Simulation summary

Formula  System  Theory  Remark  Mean optical dielectric constant
tetragonal (P42/nmc) Hf0.5Zr0.5O2 with La on 6.25% of the cation sites and compensating vacancies on 1.56% of the O sites  clamped to the polar phase's (111) plane at -1% biaxial strain, in its own lowest orientation, one quasi-random Hf15Zr15La2O63 cell  DFT-LDA  not checked against measurements; the tetragonal cell is distorted, and is tetragonal only on average  5.33
Al/F co-substituted polar orthorhombic ZrO2, Al at 3.12% of the cation sublattice and F at 1.56% of the anion sublattice  stress-free, Zr31AlO63F SQS supercell, one configuration  HSE06 hybrid DFT  not checked against measurements  4.61
tetragonal (P42/nmc) ZrO2 with Ca on 6.25% of the cation sites and compensating vacancies on 3.12% of the O sites  stress-free, one quasi-random Zr30Ca2O62 cell  DFT (PBEsol)  not checked against measurements; the tetragonal cell is distorted, and is tetragonal only on average; the cell is held, and may deform if free  5.41
polar Pca2₁ phase of ZrO2 with 3.12 cat.% Sr and compensating vacancies on 1.56% of O sites  stress-free, Zr31SrO63 SQS supercell, one configuration  HSE06 hybrid DFT  not checked against measurements  4.62
monoclinic P21/c ZrO2 with 3.12% cation-site Cd doping and 1.56% of O sites vacant for charge compensation  stress-free, Zr31CdO63 SQS supercell, one configuration  DFT (PBEsol)  not checked against measurements  5.27
t-HfO2 (space group P42/nmc) with uncompensated vacancies on 3.12% of the O sublattice  no applied stress or strain, modeled with a Hf32O62 cell  r²SCAN+rVV10  not checked against measurements  5.11
t-HfO2 (space group P42/nmc) with uncompensated vacancies on 3.12% of the O sublattice  in-plane lattice fixed to that of the (111)-oriented polar phase under 0% biaxial strain, own lowest-energy orientation, Hf32O62 supercell  DFT (PBEsol)  not checked against measurements  5.60
polar Pca2₁ phase of Hf0.5Zr0.5O2 with 18.8 cat.% Fe and compensating vacancies on 4.69% of O sites  stress-free, Hf13Zr13Fe6O61 SQS supercell, one configuration  HSE06 hybrid DFT  not checked against measurements; an electronic state is unsure  4.65
charge-compensated Sb-doped tetragonal ZrO2 (P42/nmc) with Sb on 12.5% of cation sites and vacancies on 3.12% of O sites  stress-free, Zr28Sb4O62 SQS supercell, one configuration  HSE06 hybrid DFT  not checked against measurements; the tetragonal cell is distorted, and is tetragonal only on average  4.87
charge-compensated Ba-doped tetragonal Hf0.5Zr0.5O2 (P42/nmc) with Ba on 3.12% of cation sites and vacancies on 1.56% of O sites  in-plane lattice fixed to the polar phase's (001) plane at 0% biaxial strain, most stable orientation of this phase, one Zr16Hf15BaO63 special quasirandom structure  r2SCAN meta-GGA  not checked against measurements; the tetragonal cell is distorted, and is tetragonal only on average  4.84
tetragonal (P42/nmc) Hf0.5Zr0.5O2 with Sr on 3.12% of the cation sites and compensating vacancies on 1.56% of the O sites  clamped to the polar phase's (001) plane at 0% biaxial strain, in its own lowest orientation, one quasi-random Zr16Hf15SrO63 cell  r2SCAN meta-GGA  not checked against measurements; the tetragonal cell is distorted, and is tetragonal only on average  4.81
monoclinic P21/c Hf0.5Zr0.5O2 with 6.25% cation-site Ga doping and 1.56% of O sites vacant for charge compensation  stress-free, Hf15Zr15Ga2O63 SQS supercell, one configuration  HSE06 hybrid DFT  not checked against measurements  4.33
tetragonal (P42/nmc) ZrO2 with Ce on 6.25% of the cation sites  clamped to the polar phase's (111) plane at 0% biaxial strain, in its own lowest orientation, one quasi-random Zr30Ce2O64 cell  DFT (PBEsol)  not checked against measurements  5.74
tetragonal (P42/nmc) Hf0.5Zr0.5O2 doped with 18.8 at.% Ce (cation basis)  stress-free, Hf13Zr13Ce6O64 SQS supercell, one configuration  r2SCAN meta-GGA  not checked against measurements; the tetragonal cell is distorted, and is tetragonal only on average  5.33
tetragonal (P42/nmc) Hf0.5Zr0.5O2 with Eu on 6.25% of the cation sites and compensating vacancies on 1.56% of the O sites  stress-free, one quasi-random Hf15Zr15Eu2O63 cell  DFT-LDA  not checked against measurements  5.34
monoclinic (P21/c) ZrO2 with Ag on 6.25% of the cation sites and compensating vacancies on 4.69% of the O sites  stress-free, one quasi-random Zr30Ag2O61 cell  DFT-LDA  not checked against measurements  5.30
(Y, Nb) co-doped monoclinic HfO2 (P21/c) with 6.25% Y and 6.25% Nb on the cation sites  stress-free, Hf28Y2Nb2O64 SQS supercell, one configuration  DFT-LDA  not checked against measurements  5.08
charge-compensated Gd-doped tetragonal HfO2 (P42/nmc) with Gd on 6.25% of cation sites and vacancies on 1.56% of O sites  in-plane lattice fixed to the polar phase's (001) plane at -3% biaxial strain, most stable orientation of this phase, one Hf30Gd2O63 special quasirandom structure  DFT (PBEsol)  not checked against measurements  5.15
polar orthorhombic (Pca21) ZrO2 with Sc on 6.25% of the cation sites and F on 3.12% of the anion sites  stress-free, one quasi-random Zr30Sc2O62F2 cell  r²SCAN+rVV10  not checked against measurements  4.97
polar orthorhombic (Pca21) HfO2 with Ni on 3.12% of the cation sites and compensating vacancies on 1.56% of the O sites  stress-free, one quasi-random Hf31NiO63 cell  r²SCAN+rVV10  not checked against measurements  4.71
charge-compensated Ba-doped tetragonal Hf0.5Zr0.5O2 (P42/nmc) with Ba on 6.25% of cation sites and vacancies on 3.12% of O sites  in-plane lattice fixed to the polar phase's (111) plane at +2% biaxial strain, most stable orientation of this phase, one Hf15Zr15Ba2O62 special quasirandom structure  DFT-LDA  not checked against measurements; the tetragonal cell is distorted, and is tetragonal only on average  5.25
tetragonal (P42/nmc) ZrO2 with La on 6.25% of the cation sites, Al on 6.25% of the cation sites and compensating vacancies on 3.12% of the O sites  stress-free, one quasi-random Zr28La2Al2O62 cell  r²SCAN+rVV10  not checked against measurements; the tetragonal cell is distorted, and is tetragonal only on average  4.93
monoclinic (P21/c) Hf0.5Zr0.5O2 with Co on 3.12% of the cation sites and compensating vacancies on 1.56% of the O sites  stress-free, one quasi-random Zr16Hf15CoO63 cell  DFT-LDA  not checked against measurements; the gap is narrow, which makes responses unsure  5.19
tetragonal (P42/nmc) ZrO2 doped with 6.25 at.% Si (cation basis)  in-plane lattice fixed to the polar phase's (001) plane at 0% biaxial strain, most stable orientation of this phase, one Zr30Si2O64 special quasirandom structure  r2SCAN meta-GGA  not checked against measurements; the tetragonal cell is distorted, and is tetragonal only on average  4.89